Computed values

WMo3S8 (P-6m2) by PBE (remark: doubtful: it includes the strain energy of another functional's geometry) → ΔE_f -0.9 eV per atom
YbMg2SbBi (P3m1), -1.5% uniaxial strain along [0001] by PBE → electron effective mass m* 0.25 m0
NiSi (nickel monosilicide) (Pnma), on the lattice of PdSi by LDA → mean distance to the closest neighbouring atom 2.372 Å, average distance from the Ni site to its 10 nearest neighbors 2.639 Å
CaZn6O7 (Imm2) by MACE-MPA-0 (machine-learned potential) → G_Hill 33.36 GPa, VRH-averaged elastic modulus E 91.23 GPa, Poisson's ratio (Voigt–Reuss–Hill average) 0.367, polycrystalline P-wave velocity 5.680 km/s, polycrystalline transverse sound velocity 2.600 km/s, Debye temperature from elastic constants 370.2 K